First-principles data

| Formula | System | Functional | Remark | Result |
|---|---|---|---|---|
| monoclinic HfO₂(001) (aminated, bridging NH₂: 3.8 nm⁻², bridging OH: 3.8 nm⁻²) | reaction N-H* + HfCl4 → N-HfCl3* + HCl, surface cell area 1.06 nm², p = 10 Pa | transition-state theory on r2SCAN+rVV10 | this method missed its lab check on sticking probabilities; the slab has a lower form; with estimated vibrations | log10 of the net rate per site in s⁻¹ at 150 °C, for this reaction in the absence of competing ones -3.0; log10 of the net rate per site in s⁻¹ at 250 °C, for this reaction in the absence of competing ones 0.0; log10 of the net rate per site in s⁻¹ at 350 °C, for this reaction in the absence of competing ones 2.0; log10 of the net rate per site in s⁻¹ at 450 °C, for this reaction in the absence of competing ones 3.4 |
| bare TiN(100) | reaction [C11H19O2]* + Mo(CO)6 → [C11H19O2]Mo(CO)5* + CO at a full inhibitor layer of 2,2,6,6-tetramethyl-3,5-heptanedione (enol) (bound by Hthd → C11H19O2* + ½ H2; 1.7 per nm²), less one molecule per cell,, 1.78 nm² cell, gas at 10 Pa | transition-state theory on optB88-vdW//r2SCAN+rVV10 | not checked against measurements; a lower path may exist; from a constrained structure, not a true saddle; its electronic state is in doubt; the final products' energy is unknown; with estimated vibrations | log10 of the net rate per site in s⁻¹ at 150 °C, for this reaction in the absence of competing ones -33.7; log10 of the net rate per site in s⁻¹ at 250 °C, for this reaction in the absence of competing ones -25.6; log10 of the net rate per site in s⁻¹ at 350 °C, for this reaction in the absence of competing ones -21.7 |
| pristine Cu(111) | reaction [C3H3N2]* + Ru(tmm)(CO)3 → [C3H3N2]Ru(tmm)(CO)2* + CO (Ru(tmm)(CO)3 = tricarbonyl(trimethylenemethane)ruthenium) at a full inhibitor layer of imidazole (bound by imidazole → C3H3N2* + ½ H2; 6.1 per nm²), less one molecule per cell,, surface cell area 1.48 nm², p = 10 Pa | transition-state theory on rev-vdW-DF2//r2SCAN+rVV10 | not checked against measurements; the separated products may be too high; with estimated vibrations | Arrhenius activation energy for product desorption into the gas phase at 250 °C 0.83 eV; common logarithm of k_des in s⁻¹ for the volatile product at 250 °C 6.5 |
| amorphous SiO₂ surface with an OH density of 4.1 nm⁻² and chemisorbed O-Co(C₅H₅)* formed when cobaltocene reacts at O-H* and releases CpH | reaction Co(C5H5)* + H2 → CoH* + CpH, surface cell area 1.45 nm², p = 10 Pa | transition-state theory on optB88-vdW//r2SCAN+rVV10 | not checked against measurements; a spin crossing wasn't calculated; one patch of a glass that a learned potential made; the precursor's own reaction is doubtful; the product can fall back, so it assumes a further step that takes 1 s; the slab has a lower form | log10 of the net rate per site in s⁻¹ at 150 °C, for this reaction in the absence of competing ones -10.0; log10 of the net rate per site in s⁻¹ at 250 °C, for this reaction in the absence of competing ones -10.3; log10 of the net rate per site in s⁻¹ at 350 °C, for this reaction in the absence of competing ones -10.4; log10 of the net rate per site in s⁻¹ at 450 °C, for this reaction in the absence of competing ones -8.6 |
| pristine Co(0001) | reaction Mo(PhEt)2 → Mo(PhEt)* + PhEt* (Mo(PhEt)2 = bis(ethylbenzene)molybdenum), 1.47 nm² of surface per supercell | RPBE//r2SCAN+rVV10 | r2SCAN+rVV10 missed its lab check on barriers; from a constrained structure, not a true saddle; the adsorbed molecule has a nearly broken bond | transition-state energy relative to the adsorbed state -0.18 eV |
| bare TiC(100) | reaction Hf(NMe2)4 → C8H23HfN4* + H* (by C-H scission; Hf(NMe2)4 = tetrakis(dimethylamido)hafnium) at a full inhibitor layer of butanethiol (bound by BuSH → C4H9S* + H*; 2.5 per nm²), 1.21 nm² cell, gas at 10 Pa | transition-state theory on rev-vdW-DF2//r2SCAN+rVV10 | not checked against measurements; an unconfirmed saddle; with estimated vibrations | log10 of the rate constant from the adsorbed state in s⁻¹ at 250 °C 0.5 |
| Si(100)-(2×1), with one H on each dimer atom, carrying the product of Si-H* + Ru(C6H6)(chd) → Si-Ru(C6H6)(chd·H)* | H2 adsorbed, 1.18 nm² of surface per supercell | r2SCAN+rVV10 | - | nearest molecule-to-surface H-H distance 2.52 Å |
| ZnO(0001) (wurtzite, hydroxylated, bridging OH 5.6/nm²) | MoF6 adsorbed, 1.08 nm² of surface per supercell | rev-vdW-DF2//r2SCAN+rVV10 | not checked against measurements; includes a rearrangement of the surface; the polar slab has an unscreened field | molecular adsorption energy (negative if bound) -2.82 eV |